Formula, System, Method, Remark, Result
Si(110) with 100% of its topmost atoms present as Si–H (one H each), "band of the symmetric Si-C stretch of CH3 bonded to Si (one mode per cell) at the reacting site after the step Si-H* + SiMe3(NMe2) → Si-SiMe3* + HNMe2, 1.3 nm² surface cell", DFT-PBEsol, "not checked against measurements; the product may have lower forms; rough, from few k-points", "I_IR per cell (in-plane, x + y) 19 km/mol"
amorphous SiO2 with 4.1 OH per nm², "band of the Si-O stretch of OH bonded to Si (mixed with the motion of the slab's own bonds; one mode per cell) at the reacting site after the step O-H* + SiMe3Cl → O-SiMe2Cl* + CH4, 1.5 nm² cell", DFT-PBEsol, "not checked against measurements; one small patch, and a learned potential made the glass; the product may have lower forms; less sure, as it couples to atoms that were held", "infrared intensity I_⊥ (per cell, field perpendicular to the surface plane) 45 km/mol"